DFT results

We ran r2SCAN ΔSCF on the complex formed by antisite arsenic on the gallium sublattice and a substitutional selenium impurity at the arsenic site in zinc-blende GaAs [F-43m, no. 216] (charge +1, atom: As with 3 As at 2.49 Å and 1 Se at 3.02 Å, part of the defect) (remark: such values missed their lab check; one k-point can split like atoms by about 0.3 eV) and found that its As 3d core-level shift relative to the perfect crystal is 1.11 eV, its initial-state component of the arsenic 3d XPS chemical shift, referenced to the defect-free host is 1.18 eV and its core-hole screening component of the arsenic 3d XPS chemical shift vs. the defect-free crystal is -0.07 eV.
When a vacancy of Al next to interstitial H in zinc-blende AlAs [F-43m] (charge -2, atom: As with 1 H at 1.51 Å and 3 Al at 2.46 Å, 1.5 Å from the defect) is calculated with r2SCAN ΔSCF (remark: such values missed their lab check; one k-point can split like atoms by about 0.3 eV), the As 3d core-level shift relative to the perfect crystal is -0.16 eV, the initial-state component of the arsenic 3d XPS chemical shift, referenced to the defect-free host is -0.31 eV and the core-hole screening component of the arsenic 3d XPS chemical shift vs. the defect-free crystal is 0.15 eV.
When an As atom (bonded to 1 Si at 2.52 Å, 1 Ga at 2.59 Å and 2 In at 2.63 to 2.67 Å; bonded to the added Si; 1.9 Å into the In0.5Ga0.5As from the interface) at a Ga dangling bond (backed by two As and one O) with Si in place of the Ga (charge +1; spin moment 1 μB; 0.5 Å into the In0.5Ga0.5As from the interface) in a stack of Al2O3 on the cation-terminated In0.5Ga0.5As(001) surface is calculated with r2SCAN ΔSCF on HSE06 geometries (remark: atoms' shifts narrowly missed their lab check; one small model of the interface; the alloy is an ordered stand-in; the mean of any spin-split line; the defect has rebonded away from its first site), the As 3d CLS vs. the mean BE in the defect-free In0.5Ga0.5As interior is 0.62 eV.
We ran PBEsol ΔSCF on r2SCAN geometries on the complex formed by a substitutional silicon impurity at the boron site and a boron vacancy in cubic BAs [F-43m, no. 216] (charge -2, atom: As with 3 B at 2.07 Å, 2.0 Å from the defect) (remark: such values missed their lab check; one k-point can split like atoms by about 0.3 eV) and found that its As 3d core-level shift relative to the perfect crystal is -2.04 eV.